Compound	Symmetry	System	Method	Result
TaRu(11-20)	R-3m	8.7 Å film	GGA-PBEsol	E_vac − E_F 4.1 eV
Zn4SSeTe2	Cm	(010) surface, 4.2 Å film	GGA-PBE	ionization potential (IP) 5.7 eV
Mg3Cu2Ag3	C222	-	GGA-PBEsol	mean atomic volume 16 A^3/atom
Co2B	I4/mcm	(101) surface, 7.9 Å film	SevenNet-l3i5 (machine-learned potential)	surface energy per unit area 2.5 J m⁻²